First-principles data

The (110) surface of MgMn2Rh3 (P4/mmm) (8.5 Å film) was studied in r2SCAN, where its computed band-gap energy equals 0.00 eV. Within HSE12s+SOC, the (100) surface of Pt3Au2Cu4 (C2/m) (8.0 Å film) is found to have a computed band-gap energy of 0.00 eV. ordered PtSe1.4Te0.6 (Cm) was studied in r2SCAN, where its computed band-gap energy equals 0.00 eV. CsKMg2SbAs (Imm2) was studied in AM05, where its computed band-gap energy equals 1.08 eV. The (10-10) surface of BaPd2Au (R-3m) (8.0 Å film) was studied in HISS, where its computed band-gap energy equals 0.00 eV. Mg5VO6 (C2/m) was studied in HSEsol, where its computed band-gap energy equals 2.91 eV. Within HISS, the (110) surface of MgC2 (P42/mnm) (8.3 Å film) is found to have a computed band-gap energy of 4.62 eV. Within HSE06, the (110) surface of Zr4CrZn3 (P4/mmm) (9.3 Å film) is found to have a computed band-gap energy of 0.00 eV.